Simulation summary

At the DFT-r2SCAN level, trigonal Rb<sub>2</sub>BaSn<sub>6</sub> (space group P-31m) shows a volume of 37.5 Å³/atom.

At the r²SCAN+rVV10 level, triclinic Sr<sub>2</sub>Ni<sub>5</sub>O<sub>12</sub> (space group P-1) (spin-paired calculation) shows a volume of 12.0 Å³/atom.

At the r²SCAN+rVV10 level, Ca4Bi2O (space group I4/mmm) shows a volume of 26.1 Å³/atom.

At the DFT-PBE level, hexagonal CePt<sub>3</sub>Be<sub>6</sub> (space group P6<sub>3</sub>/m) shows a volume of 12.7 Å³/atom.

At the r²SCAN+rVV10 level, orthorhombic RhPS (space group Pca2<sub>1</sub>) shows a volume of 15.0 Å³/atom.

According to r²SCAN+U, LiLaVO4 (space group P4/nmm) has a volume of 11.7 Å³/atom.

According to r²SCAN+U, monoclinic Fr<sub>7</sub>Ni<sub>2</sub>Cl<sub>11</sub> (space group C2/m) has a volume of 37.1 Å³/atom.

At the DFT-r2SCAN level, triclinic AgNi<sub>2</sub>O<sub>4</sub> (space group P-1) shows a volume of 11.4 Å³/atom.